According to r²SCAN+rVV10, a surface Ti atom (bonded to 5 N, and to Cl of the adsorbate; level with the adsorbate-free surface's top heavy atom; one of 2 alike) beside intact adsorbed SOCl2 on clean (100)-oriented TiN surface (0.86 nm⁻² coverage) (remark: partly dissociated, with a bond stretched by over 18%; at best metastable, as a reacted form is lower) has a minimum bond distance r<sub>min</sub>(Ti–N) of 2.10 angstrom, a d<sub>max</sub>(Ti–N) of 2.15 angstrom and a titanium–chlorine bond distance to the adsorbate of 2.50 angstrom.